First-principles data

Task: estimate the B2GP-PLYP-D3(BJ)//ωB97X-D3(BJ) result for gaseous GaMe3(OMe2) (name: (dimethyl ether)trimethylgallium) (remark: not checked against measurements; the ion is at best metastable; a dipole-bound anion wouldn't show in this basis).
Answer: adiabatic electron affinity (the anion is in loosely held pieces) -0.59 eV

Task: estimate the harmonic transition-state theory on optB88-vdW//rev-vdW-DF2 result for the reaction Ti(NH2)Br* → Ti(NH)Br* + H* on N/Ti-terminated TiN(100) (remark: the same calculation in rev-vdW-DF2 missed its lab check on barriers; the barrier may be too low, as DFT didn't follow the whole path).
Answer: log10 of the forward rate constant in s⁻¹ (200 °C) 5.4, log10 of the forward rate constant in s⁻¹ (300 °C) 6.7, log10 of the forward rate constant in s⁻¹ (400 °C) 7.6 and log10 of the backward rate constant in s⁻¹ (300 °C, per site at unit coverages) 10.2

Q: What does HSE06 give for an Ag_{Pb} center in antiferroelectric PbZrO3 (on the 4h site with 8 O neighbours at a mean 2.73 Å, with the pure elements as reservoirs) (remark: not checked against measurements)?
A: The formation energy with Fermi level in mid gap is 1.61 eV, the most stable charge with Fermi level in mid gap is -1 e, the formation energy with Fermi level at valence band top (charge +1) is 2.45 eV, the formation energy with Fermi level at valence band top (charge -1) is 3.55 eV and the formation energy with Fermi level at valence band top (charge -3) is 10.95 eV.

Task: estimate the LAK ΔSCF on r²SCAN geometries result for a Zn atom (neighbours O at 1.93, 2.02 and 2.03 Å; H at 1.63 Å; nearest metal Zn at 2.88 Å; 1.63 Å from the defect) at interstitial H (charge -1; as H on metal; nearest metals Zn at 1.6 Å, In at 2.1 Å, In at 3.1 Å, In at 3.6 Å and Zn at 3.6 Å) in amorphous In-Zn-O with In:Zn = 2:1 (remark: not checked against measurements; a learned potential made the glass; usually not the lowest form at this charge; without the cell's charged background, about 0.2 eV higher per unit of positive charge).
Answer: core-level Zn 2p binding-energy shift (relative to its element's mean in the defect-free film) -0.20 eV

Task: estimate the r²SCAN+rVV10 result for the reaction [CHO2]* + HfCp(NMe2)3 → NMe2* + [CHO2]Hf(C5H5)(NMe2)2* (HfCp(NMe2)3 = (cyclopentadienyl)tris(dimethylamido)hafnium) at a full inhibitor layer of HCOOH (bound by HCOOH → CHO2* + ½ H2; 6.7 per nm²) on clean copper (111) surface (1.48 nm² cell) (remark: a surface atom is drawn up, over an unknown barrier; an unconfirmed saddle).
Answer: reacting Hf-O distance at the transition state 2.09 Å, reacting Hf-N distance at the transition state 3.21 Å, reacting N-Cu distance at the transition state 1.93 Å and reacting O-Cu distance at the transition state 2.63 Å

Q: What does r²SCAN on PBEsol geometries give for Ta36Al24N40 in amorphous form (melt-quenched) (remark: a learned potential made the glass)?
A: The density of states at the Fermi level is 0.30 states/(eV atom).

Task: estimate the ωB97M-V/SMD//B3LYP-D4 with 12 explicit outer waters and a learned potential's vibrations result for the aqueous conversion of [Sb(C3H2O4)(OH)(H2O)2] (square pyramidal, singlet, ligand bound by 2 carboxyl O) to [Sb(C3H3O4)(OH)2(H2O)] (seesaw, singlet, ligand bound by 1 carboxyl O, protonated at carboxyl O) (balanced by liquid water; ligand, in any protonation state: malonate) (remark: not checked against measurements; unsure by about 10 kJ/mol).
Answer: standard Gibbs energy change at 25 °C 7.0 kJ/mol

Task: estimate the transition-state theory on rev-vdW-DF2//r²SCAN+rVV10 result for the reaction Ru(EtCp)2 → Ru(EtCp)* + EtCp* (Ru(EtCp)2 = bis(ethylcyclopentadienyl)ruthenium) on a-Ta2O5 slab with 4.7 surface OH per nm² (1.27 nm² cell, gas at 10 Pa) (remark: this method missed its lab check on sticking probabilities; a lower path may exist; one patch of a glass that a learned potential made; the product can fall back, so it assumes a further step that takes 1 s; the slab has a lower form; with estimated vibrations).
Answer: log10 of the net rate per site in s⁻¹, ignoring competing reactions (150 °C) -32.0, log10 of the net rate per site in s⁻¹, ignoring competing reactions (250 °C) -28.8, log10 of the net rate per site in s⁻¹, ignoring competing reactions (350 °C) -26.6 and log10 of the net rate per site in s⁻¹, ignoring competing reactions (450 °C) -25.1

Task: estimate the r²SCAN-D4//PBE0-D3(BJ) result for the gas-phase reaction LuEt3 → LuEt2 + Et (remark: not checked against measurements).
Answer: bond dissociation enthalpy at 298 K 256.8 kJ/mol

Q: What does ωB97M-V/SMD//B3LYP-D4 give for the second transition state in the aqueous cleavage of the Si-O bond of Si((CH2)3NH2)(OH)2-OSiH3 (a cluster model of a low-k film or a silane's monolayer) by HF2⁻ (3 further explicit waters, etchant at 1 mol/L, associative path; at this point: Si-O breaks)?
A: The Si-O Wiberg bond order (bond to the leaving group) is 0.22, the intrinsic atomic orbital charge on the central Si is 1.83 e and the intrinsic atomic orbital charge on the leaving O is -1.05 e.

Q: What does ωB97M-V//ωB97X-D3(BJ) give for the gas-phase dissociative electron attachment e⁻ + GaMe(hfac) → Ga(hfac)⁻ + CH3 (hfac: hexafluoroacetylacetonato) (remark: not checked against measurements)?
A: The thermochemical threshold energy at 0 K is -0.45 eV.

Q: What does rev-vdW-DF2 give for the reaction CH2C(C)CH2* + O* → CH2C(C)CH* + OH* on Ru(10-15) (remark: this method missed its lab check)?
A: The activation barrier from the separately adsorbed reactants is 1.98 eV.

Q: What does harmonic transition-state theory on RPBE//rev-vdW-DF2 give for the surface reaction COH_ads → CO_ads + H_ads on NiAl(110), Al/Ni termination?
A: The log10 of the forward rate constant in s⁻¹ (200 °C) is 1.0, the log10 of the forward rate constant in s⁻¹ (300 °C) is 3.0, the log10 of the forward rate constant in s⁻¹ (400 °C) is 4.5 and the log10 of the backward rate constant in s⁻¹ (300 °C, per site at unit coverages) is -8.6.

Q: What does CCSD(T)//ωB97X-D3(BJ) give for the gas-phase ion-pair formation e⁻ + SiFCl → SiF⁺ + Cl⁻ + e⁻ (remark: not checked against measurements)?
A: The thermochemical threshold energy at 0 K is 8.45 eV.

Q: What does LAK on r²SCAN geometries give for a Zn atom (with a share of the trapped electrons; neighbours O at 2.01, 2.14 and 2.16 Å; nearest metal In at 2.66 Å; 2.72 Å from the defect) at interstitial H (charge -1; as a hydroxyl; nearest metals Zn at 2.5 Å, In at 2.6 Å, Ga at 2.6 Å, Zn at 2.6 Å and Zn at 2.7 Å) in amorphous In-Ga-Zn oxide (In:Ga:Zn = 2:1:2) (remark: such values missed their lab check; a learned potential made the glass; it may ionize in a larger cell; metals trap two of the electrons, and in HSE06 such forms are almost never as stable as charge +1)?
A: The quadrupole coupling C_Q of ⁶⁷Zn is -12.3 MHz and the field-gradient asymmetry η is 0.54.

Q: What does LAK on r²SCAN geometries give for an O atom (neighbours Zn at 1.95 Å (which has 4 O), In at 2.13 Å (4 O), In at 2.17 Å (5 O), In at 2.29 Å (5 O); 2.46 Å from the defect) at an O vacancy holding one H (charge +1; as H on metal; the missing O was bonded to 3 In; nearest metals In at 1.8 Å, In at 2.2 Å, In at 2.3 Å, In at 3.2 Å and In at 3.6 Å) in amorphous 10:1:1 indium-gallium-zinc oxide (remark: such values missed their lab check; a learned potential made the glass)?
A: The quadrupole coupling C_Q of ¹⁷O is 1.91 MHz and the field-gradient asymmetry η is 0.08.